| Formula | Space group | Method | Computed direct gap Eg^dir [eV] |
|---|---|---|---|
| SbF3 | R-3 | r2SCAN+D4 | 5.73 |